Simulation summary

Within DFT (PBE), monoclinic W$_3$NbS$_4$Se$_4$ (space group Pm) (+1.5% [010] uniaxial strain) is found to have a density of states within about 0.4 eV of the Fermi level of 0.239 states/eV per atom.

Within PW91, orthorhombic LiInO (space group Pmmm) (under an applied pressure of 15 GPa) is found to have a density of states within about 0.4 eV of the Fermi level of 0.122 states/eV per atom.

Within optB88-vdW, BaSr2Nb3O9 (space group P4/mmm) (remark: doubtful) is found to have a density of states within about 0.4 eV of the Fermi level of 0.237 states/eV per atom.

cubic Cr$_4$InAgSe$_8$ (space group F-43m) ((111) in-plane biaxial strain of -2.25%) was studied in DFT (PBE), where its density of states within about 0.4 eV of the Fermi level equals 0.109 states/eV per atom, its spin polarisation near the Fermi level equals 43.56 % and its largest spin moment on one atom equals 3.027 μB.

monoclinic ordered Si$_{0.5}$Ge$_{2.5}$Sb$_4$ (space group Pm) was studied in r2SCAN meta-GGA, where its density of states within about 0.4 eV of the Fermi level equals 0.310 states/eV per atom.

Within DFT-LDA, trigonal Al$_4$N$_3$Sb (space group P3m1) (remark: doubtful: the cells may differ in a second way, such as a distortion that only some of them made, so their differences needn't come from the stated change) is found to have a density of states within about 0.4 eV of the Fermi level of 0.119 states/eV per atom.

delta-molybdenum mononitride (space group P6$_3$mc) was studied in rev-vdW-DF2, where its density of states within about 0.4 eV of the Fermi level equals 0.410 states/eV per atom and its energy relative to the P63/mmc structure equals -10.58 meV/atom.

Within PBE+D3(BJ), Mo3VS8 (space group Pmm2) (+0.5% biaxial strain in the (010) plane) is found to have a density of states within about 0.4 eV of the Fermi level of 0.242 states/eV per atom, an energy relative to the unstrained cell of 0.756 meV/atom and a mean in-plane stress, positive in tension of 1.363 GPa.

Within rSCAN, monoclinic PtTi$_6$ZrSi$_8$ (space group Pm) (+2.25% [001] uniaxial strain) is found to have a density of states within about 0.4 eV of the Fermi level of 0.484 states/eV per atom.

La4Bi3 (space group I-43d) was studied in DFT (PBEsol), where its density of states within about 0.4 eV of the Fermi level equals 0.949 states/eV per atom.

Within DFT (PBEsol), monoclinic In$_4$Ag$_6$AuNi (space group Cm) ((010) in-plane biaxial strain of -1%) is found to have a density of states within about 0.4 eV of the Fermi level of 0.347 states/eV per atom, an energy relative to the unstrained cell of 1.668 meV/atom and a mean in-plane stress, positive in tension of -1.521 GPa.

Within WC, monoclinic ordered Si$_{0.25}$Ge$_{1.75}$Mo (space group Pm) is found to have a density of states within about 0.4 eV of the Fermi level of 0.139 states/eV per atom.

Within DFT (PBEsol), trigonal Al$_{12}$CuAgIr$_2$ (space group P3m1) (under an applied pressure of 15 GPa) is found to have a density of states within about 0.4 eV of the Fermi level of 0.342 states/eV per atom.

tetragonal Re$_2$MoO$_9$ (space group P4/mmm) was studied in SCAN, where its density of states within about 0.4 eV of the Fermi level equals 0.165 states/eV per atom.

Within DFT (PBE), monoclinic NbV$_2$TiO$_8$ (space group C2/m) ((010) in-plane biaxial strain of +0.8%) is found to have a density of states within about 0.4 eV of the Fermi level of 0.472 states/eV per atom, a spin polarisation near the Fermi level of 91.08 %, a largest spin moment on one atom of 1.350 μB, an energy relative to the unstrained cell of 1.275 meV/atom and a mean in-plane stress, positive in tension of 2.755 GPa.

Ge3P4 (space group Fd-3m) was studied in DFT (PBEsol) (remark: doubtful), where its density of states within about 0.4 eV of the Fermi level equals 0.483 states/eV per atom.